Simulation summary

NbGe2–GaN(0001) interface | r2SCAN meta-GGA | interface energy 2.00 J/m²